formula	symmetry	method	remark	m_e* [mₑ]
Bi2Ba2O2S3	C2/m	r2SCAN	-	0.45
Na2LaBiSe4	P2/m	r2SCAN+SOC	doubtful	0.37
Ga3AlS4	C2	r2SCAN	-	0.34
Ag2PbSiTe4	I-42m	PBEsol	doubtful: the gap is so narrow that the bands may be inverted	0.84
CaSnTe2	P4/mmm	revTPSS	-	0.09
InLuN2	I4_1/amd	LDA	-	0.16
Ca5SrTe6	C2/m	HSE12+SOC	doubtful	0.34
Sr2Sc2O5	C2/m	PBEsol	-	0.78
CsNaS	R-3m	r2SCAN	-	0.36
Ba2AuAs	R-3m	LDA	-	0.21
elpasolite AlNaK2F6	-	PBEsol	-	0.53
In2AgLiTe4	I-4	PBEsol	-	0.10
ScSbO4	P2_1/c	mTASK	-	0.53
SrMg5Sb4	P-3m1	r2SCAN	-	0.34
SrAg2S2	P-3m1	PBEsol	-	0.14
Rb2NaRhI2Br4	C2/m	optB88-vdW	-	1.08
SbScSe2Te	Cm	rVV10	-	0.57
SnZnAg2Te4	I-42m	HSE06	-	0.06
NaCsTe	P-6m2	vdW-DF-cx	-	0.23
Cu3Sc3SiSe8	P-4	optPBE-vdW	-	0.53
Cs2SrSe2O8	R-3m	AM05	-	0.50
ZnBeTe2	Pmc2_1	r2SCAN	-	0.32
Cd2PAt	I-42d	TASK	-	0.15
CsInS2	R-3m	mTASK	-	0.46
AlGaS2	Pnma	TASK	-	0.59
TlAg2NaCl6	R3	r2SCAN+SOC	-	0.58
MoZnO4	C2/c	HISS	-	1.83
Ba2CsF5	I4/mmm	rev-vdW-DF2	-	0.49
Zn5CdMgO7	R3m	LDA	-	0.17
Mg3AsCl3	Pm-3m	PBEsol	-	0.33
Pb4SSeTe2	R-3m	r2SCAN+rVV10	-	0.15
Ga3BP4	P-4m2	r2SCAN	-	0.35